Simulation summary

the Ba4 O19 Rh6(321) surface [I23] was studied in r²SCAN, where its surface formation energy equals 0.96 J/m².

the Ca1 Cs4 Na3 Sb1 Te3(201̄) surface [P2₁/m] was studied in band alignment in G0W0 (on r2SCAN's bands), where its E_vac − E_VBM at the G0W0 level equals 3.78 eV and its EA (G0W0, most stable surface) equals 0.78 eV.

TaAsO5 [C2] was studied in r²SCAN, where its ΔEf equals -2.21 eV/atom.

Within r²SCAN, B1 C1 Sc1 Ta1 [Cmcm] is found to have a ΔEf of -0.72 eV/atom.

Within r²SCAN, the C5 O4 Zr8(001) surface [Immm] is found to have a surface formation energy of 1.45 J/m².

Within r2SCAN+U, MgNi4O5 [P63/mmc] is found to have a ΔEf of -1.58 eV/atom.

cubic perovskite strontium chromite was studied in r²SCAN, where its volume equals 11.1 Å³/atom.

Within r²SCAN, Co3 Ru3 W2 [P6̄m2] is found to have a ΔEf of 0.05 eV/atom.